Computed values

We ran r2SCAN+rVV10 on the reaction Si-O + HBr → Si-Br + H-O of one molecule with one Si-O bond in amorphous-phase SiO2 (at one typical 1.6 Å bond of the attacked SiO4 unit, leaving O shared by 2 Si with a bond angle of 165°, product-state values) (remark: a learned potential made the glass; the attacked bond doesn't fully break) and found that its separation between the Si under attack and the departing O is 1.86 angstrom, its Si(attacked)–Br(molecule) distance is 2.42 angstrom, its interatomic distance between the reacting molecule's Br and the migrating H is 3.85 angstrom and its O(leaving)–H(transferred) distance is 0.99 angstrom.
When the reaction Si-OH + H2 → Si-H + H2O of one molecule with one Si-OH bond in a-SiO2 (1 OH per 6 Si, Si36O75H6 supercell) (at one 1.62 Å bond picked for a low transition state, with the attacked Si bonded to 4 O, and the leaving O to 1 H and 1 Si at an angle of 114° to the bond, with the molecule beside it, before it reacts) is calculated with r2SCAN+rVV10 (remark: the glass is a bond-switching model), the separation between the Si under attack and the departing O is 1.62 angstrom, the Si–H distance (attacked atom to the molecule's attacking atom) is 3.60 angstrom, the distance between the molecule's attacking and transferred hydrogen atoms is 0.75 angstrom and the O(leaving)–H(transferred) distance is 3.63 angstrom.
When the reaction Si-O + HBr → Si-Br + H-O of one molecule with one Si-O bond in organosilicate glass (SiCOH) with one methyl group to each Si (modelled as Si22C22O33H66) (at one 1.64 Å bond picked for a low transition state, with the attacked Si bonded to O at 1.62, O at 1.64, O at 1.65 and C at 1.84 Å, and the leaving O to 2 Si at an angle of 127° to the bond, at the transition state) is calculated with r2SCAN+rVV10 (remark: the glass is a bond-switching model), the separation between the Si under attack and the departing O is 2.13 angstrom, the Si(attacked)–Br(molecule) distance is 2.50 angstrom, the interatomic distance between the reacting molecule's Br and the migrating H is 2.20 angstrom and the O(leaving)–H(transferred) distance is 0.98 angstrom.
We ran r2SCAN+rVV10 on the reaction Si-O + H2O → Si-OH + H-O of one molecule with one Si-O bond in porous low-k organosilicate glass (SiCOH) with two methyl groups per three Si atoms (simulated as Si27C18O45H54) (product structure for one 1.63 Å bond taken as typical, between an attacked Si with 3 O and 1 C nearest neighbours and a leaving O with 2 Si at 133° to the bond) (remark: the glass is a bond-switching model) and found that its separation between the Si under attack and the departing O is 3.18 angstrom, its Si(attacked)–O(molecule) distance is 1.63 angstrom, its interatomic distance between the reacting molecule's O and the migrating H is 3.29 angstrom and its O(leaving)–H(transferred) distance is 0.97 angstrom.
We ran r2SCAN+rVV10 on the reaction Si-O + HF → Si-F + H-O of one molecule with one Si-O bond in PSG with a cation fraction P/(P + Si) of 1/9 (model Si32P4O74) (one 1.6 Å bond taken as typical, in a 156° Si–O–Si linkage with 4 O on the attacked Si and 2 Si on the leaving-group O, reactant state with the molecule nearby) (remark: the glass is a bond-switching model) and found that its separation between the Si under attack and the departing O is 1.60 angstrom, its Si(attacked)–F(molecule) distance is 3.32 angstrom, its interatomic distance between the reacting molecule's F and the migrating H is 0.95 angstrom and its O(leaving)–H(transferred) distance is 3.58 angstrom.